First-principles data

Compound & Space group & Method & Remark & net spin moment [Bohr magnetons per atom] \\
\hline
La4Ti3O12 & R-3 & r²SCAN & - & 0.00 \\
tetragonal Ho2Se3SiTh2 & P4/mmm, #123 & r²SCAN & 4f moments left out & 0.00 \\
cubic Ni2SiV & Fm-3m, #225 & r²SCAN & the magnetic order is undecided & 0.00 \\
monoclinic KNaO7S2 & C2, #5 & HSE06 & - & 0.00 \\
cubic CaLiRhSn & F-43m, #216 & GGA-PBEsol & - & 0.00 \\
tetragonal CaNi5Si3 & P4/mmm, #123 & r²SCAN & - & 0.00 \\
orthorhombic CeIn2Pt & Cmcm, #63 & GGA-PBE & - & 0.00 \\
tetragonal CuFeMnTe4Tl2 & P4222, #93 & r2SCAN+rVV10 & - & 0.00 \\